Zr [P63/mmc, #194], lithium diffusion via vacancies, substitutional on the Zr site, paired with V_Zr by DFT (r2SCAN) → Li magnetic moment at the saddle point 0 Bohr magnetons, saddle-point relaxation volume -13.0 Å3, shortest Li-Zr interatomic distance at the saddle point 2.90 Å
Si2Ti [Cmcm, #63], diffusion of interstitial lithium, a < c < b by DFT (r2SCAN) → Li magnetic moment at the saddle point 0 Bohr magnetons, saddle-point relaxation volume 18.1 Å3, shortest Li-Si interatomic distance at the saddle point 2.15 Å, shortest Li-Ti interatomic distance at the saddle point 2.49 Å